- BiSb₃Se₃Te₃ (R3m), ε_[100] = -0.8%, uniaxial: B3LYP calculated band gap 1.0 eV
- PbZnI4 (P3m1), +2.4% biaxial strain in the (0001) plane: HSE06@PBE calculated band gap 2.1 eV
- Al₂AsSb (Pmn2₁): PBEsol calculated band gap 0.8 eV
- WMo3S4Se4 (Pm), -2% biaxial strain in the (001) plane: HSE06@PBE calculated band gap 1.3 eV
- Ge₂HfO₆Ti (Fm-3m): SCAN calculated band gap 1.9 eV
- AuCl₃Cu₂ (P3m1): PBE (remark: doubtful: the gap is so narrow that the bands may be crossed or inverted) calculated band gap 0.1 eV
- CoRh (P-6m2), biaxially strained by +1.5% in the (11-20) plane: PBE calculated band gap 0.0 eV
- GeO₇SiY₂ (C2/m), C2/m atomic arrangement with 100% mixed pairs: PBE calculated band gap 4.6 eV
- BaGaLiP₂ (I-4m2): HSE06@PBE calculated band gap 1.1 eV
- Hg₃MgS₂Te₂ (P3m1): PBEsol calculated band gap 0.0 eV
- CoMnO₆Ti₂ (R3): RPBE (remark: not the ground state) calculated band gap 0.0 eV
- 2H-silicon carbide, hexagonal wurtzite as starting point: HSEsol calculated band gap 3.1 eV [experiment: band gap 3.2 eV (2H)]
- HfZr3O8 (I-42m), -3.6% biaxial strain in the (001) plane, other dimensions held: PBE0 calculated band gap 6.8 eV
- InN₂Sc (R-3m), biaxially strained by +1% in the (10-10) plane: PBE calculated band gap 1.7 eV
- HfO₆Sr₂Zr (P4/mmm): LDA calculated band gap 3.4 eV
- AuLi₂Sn (F-43m), biaxially strained by -2.4% in the (111) plane: rev-vdW-DF2 calculated band gap 0.0 eV
- anatase hafnium oxide: revTPSS calculated band gap 4.5 eV [experiment: HfO2 (phase not stated): band gap 5.5 eV (bulk)]
- B-Nb2O5 (C2/c): HSE06@PBE calculated band gap 4.5 eV [experiment: Nb2O5 (amorphous): band gap 3.4 eV]
- pseudobrookite-type magnesium dititanate: r²SCAN calculated band gap 3.2 eV [experiment: band gap 3.4 eV (pseudobrookite)]
- PbZrO₃ (lead zirconate) (P4mm): rev-vdW-DF2 calculated band gap 2.2 eV
- AgAuTi₆ (P4/mmm), P4/mmm atomic arrangement with 67% mixed pairs: r²SCAN calculated band gap 0.0 eV
- TiSiO4 (F-43m), at 4 GPa: r²SCAN calculated band gap 5.0 eV
- Mo4S5Se3 (Cm), -3.6% biaxial strain in the (100) plane: PBE+D3(BJ) calculated band gap 0.8 eV
- Al₂CNTi₄ (P-3m1), biaxially strained by +2.25% in the (0001) plane: PBE calculated band gap 0.0 eV